| compound | system | theory | result |
|---|---|---|---|
| Al(CH3CH(CH2)CH3)(Me-amd) adsorbed on Al/Ni-terminated NiAl(110) | Me-amd: N,N'-dimethylacetamidinate | rev-vdW-DF2 | longest C-N bond length within the adsorbate 1.47 Å |
| aqueous N2H6²⁺ | singlet, protonated at amine N ×2; ligand, in any protonation state: hydrazine | ωB97M-V/SMD//B3LYP-D4 with no outer waters | HOMO energy -17.786 eV; LUMO energy (may be a diffuse state) 0.686 eV; continuum solvation energy -1193.2 kJ/mol; dipole moment (about the center of mass) 0.00 D |